Calculated properties

YNi$_2$Ge (space group P6$_3$/mmc), (10$\bar{1}$0) facet, 10.5 Å film; DFT-r2SCAN; surface energy σ 2.0 J m⁻²
InAlPAs (space group Pmn2$_1$), (100) facet, 4.1 Å film; DFT-r2SCAN; calculated band-gap energy 2.2 eV